- C₆H₃B₃F₉K₃ (P-1): r2SCAN+rVV10 shifted to the HSE06 gap direct absorption onset at α = 1 μm⁻¹ 5.78 eV, calculated absorption onset energy minus bandgap 0.01 eV, direct absorption onset at α = 10 μm⁻¹ 5.78 eV, direct optical absorption coefficient α at λ = 589 nm 0.00 per μm, photovoltaic efficiency limit of a 0.5 μm film from direct optical transitions 0.0 %
- Hg(PF₆)Br (P1): r2SCAN+rVV10 shifted to the HSE06 gap direct absorption onset at α = 1 μm⁻¹ 3.70 eV, calculated absorption onset energy minus bandgap 0.46 eV, direct absorption onset at α = 10 μm⁻¹ 3.92 eV, direct optical absorption coefficient α at λ = 589 nm 0.00 per μm, photovoltaic efficiency limit of a 0.5 μm film from direct optical transitions 0.7 %
- C₃H₅ClCu₂N₄S (C2/c): r2SCAN+rVV10 shifted to the HSE06 gap direct absorption onset at α = 1 μm⁻¹ 3.76 eV, calculated absorption onset energy minus bandgap 0.02 eV, direct absorption onset at α = 10 μm⁻¹ 3.85 eV, direct optical absorption coefficient α at λ = 589 nm 0.00 per μm, photovoltaic efficiency limit of a 0.5 μm film from direct optical transitions 0.4 %
- C₁₄H₁₆CdN₂O₆ (P2₁/c): r2SCAN+rVV10 shifted to the HSE06 gap direct absorption onset at α = 1 μm⁻¹ 4.90 eV, calculated absorption onset energy minus bandgap 0.05 eV, direct absorption onset at α = 10 μm⁻¹ 5.02 eV, direct optical absorption coefficient α at λ = 589 nm 0.00 per μm, photovoltaic efficiency limit of a 0.5 μm film from direct optical transitions 0.0 %
- RbBa₂Cr₂F₁₁ (I4/mmm): r2SCAN+U shifted to the HSE06 gap direct absorption onset at α = 1 μm⁻¹ 6.88 eV, calculated absorption onset energy minus bandgap 0.99 eV, direct absorption onset at α = 10 μm⁻¹ 6.91 eV, direct optical absorption coefficient α at λ = 589 nm 0.00 per μm, photovoltaic efficiency limit of a 0.5 μm film from direct optical transitions 0.0 %
- C₁₀H₁₀CaO₈S₂ (P-1): r2SCAN+rVV10 shifted to the HSE06 gap direct absorption onset at α = 1 μm⁻¹ 3.72 eV, calculated absorption onset energy minus bandgap 0.00 eV, direct absorption onset at α = 10 μm⁻¹ 4.01 eV, direct optical absorption coefficient α at λ = 589 nm 0.00 per μm, photovoltaic efficiency limit of a 0.5 μm film from direct optical transitions 0.5 %
- Y2MnF8 (C2/m): r2SCAN+U shifted to the HSE06 gap direct absorption onset at α = 1 μm⁻¹ 7.41 eV, calculated absorption onset energy minus bandgap 0.27 eV, direct absorption onset at α = 10 μm⁻¹ 9.30 eV, direct optical absorption coefficient α at λ = 589 nm 0.00 per μm, photovoltaic efficiency limit of a 0.5 μm film from direct optical transitions 0.0 %
- C₃H₈ClNO₄ (P2₁/c): r2SCAN+rVV10 shifted to the HSE06 gap direct absorption onset at α = 1 μm⁻¹ 8.60 eV, calculated absorption onset energy minus bandgap 0.43 eV, direct absorption onset at α = 10 μm⁻¹ 9.30 eV, direct optical absorption coefficient α at λ = 589 nm 0.00 per μm, photovoltaic efficiency limit of a 0.5 μm film from direct optical transitions 0.0 %
- C18H48Ge5 (R3): r2SCAN+rVV10 shifted to the HSE06 gap direct absorption onset at α = 1 μm⁻¹ 5.73 eV, calculated absorption onset energy minus bandgap 0.12 eV, direct absorption onset at α = 10 μm⁻¹ 6.04 eV, direct optical absorption coefficient α at λ = 589 nm 0.00 per μm, photovoltaic efficiency limit of a 0.5 μm film from direct optical transitions 0.0 %
- CaUMo4O16 (P2/c): r2SCAN shifted to the HSE06 gap direct absorption onset at α = 1 μm⁻¹ 3.98 eV, calculated absorption onset energy minus bandgap 0.07 eV, direct absorption onset at α = 10 μm⁻¹ 4.50 eV, direct optical absorption coefficient α at λ = 589 nm 0.00 per μm, photovoltaic efficiency limit of a 0.5 μm film from direct optical transitions 0.0 %
- C₁₀H₁₅LiO₂S (P-1): r2SCAN+rVV10 shifted to the HSE06 gap direct absorption onset at α = 1 μm⁻¹ 5.01 eV, calculated absorption onset energy minus bandgap 0.02 eV, direct absorption onset at α = 10 μm⁻¹ 5.07 eV, direct optical absorption coefficient α at λ = 589 nm 0.00 per μm, photovoltaic efficiency limit of a 0.5 μm film from direct optical transitions 0.0 %
- SrY₂S₄ (I-42d): r2SCAN shifted to the HSE06 gap direct absorption onset at α = 1 μm⁻¹ 3.43 eV, calculated absorption onset energy minus bandgap 0.29 eV, direct absorption onset at α = 10 μm⁻¹ 3.81 eV, direct optical absorption coefficient α at λ = 589 nm 0.00 per μm, photovoltaic efficiency limit of a 0.5 μm film from direct optical transitions 1.8 %
- Sr3GaRhO6 (R-3c): r2SCAN shifted to the HSE06 gap direct absorption onset at α = 1 μm⁻¹ 4.19 eV, calculated absorption onset energy minus bandgap 0.27 eV, direct absorption onset at α = 10 μm⁻¹ 4.52 eV, direct optical absorption coefficient α at λ = 589 nm 0.00 per μm, photovoltaic efficiency limit of a 0.5 μm film from direct optical transitions 0.0 %
- CsNa₂CuO₂ (Pnnm): r2SCAN shifted to the HSE06 gap direct absorption onset at α = 1 μm⁻¹ 3.78 eV, calculated absorption onset energy minus bandgap 0.47 eV, direct absorption onset at α = 10 μm⁻¹ 4.54 eV, direct optical absorption coefficient α at λ = 589 nm 0.00 per μm, photovoltaic efficiency limit of a 0.5 μm film from direct optical transitions 0.5 %
- Sc₂In₄O₉ (P-3c1): r2SCAN shifted to the HSE06 gap direct absorption onset at α = 1 μm⁻¹ 4.30 eV, calculated absorption onset energy minus bandgap 0.29 eV, direct absorption onset at α = 10 μm⁻¹ 4.97 eV, direct optical absorption coefficient α at λ = 589 nm 0.00 per μm, photovoltaic efficiency limit of a 0.5 μm film from direct optical transitions 0.0 %
- ZnAsF5 (C2/c): r2SCAN shifted to the HSE06 gap direct absorption onset at α = 1 μm⁻¹ 6.56 eV, calculated absorption onset energy minus bandgap 0.03 eV, direct absorption onset at α = 10 μm⁻¹ 6.64 eV, direct optical absorption coefficient α at λ = 589 nm 0.00 per μm, photovoltaic efficiency limit of a 0.5 μm film from direct optical transitions 0.0 %